DFT results

DFT-r2SCAN predicts that the Al2Ru(010) surface in Fddd, No. 70 (8.0 Å thin film) has a surface energy γ of 2.58 J/m2.